Simulation summary

Q: What does r²SCAN+rVV10 give for RbCrSnSe4 (Pm)?
A: The ΔE_f is -0.9 eV per atom.

Q: What does r2SCAN give for Sr2InRh3O8 (R3m)?
A: The ΔE_f is -1.7 eV per atom.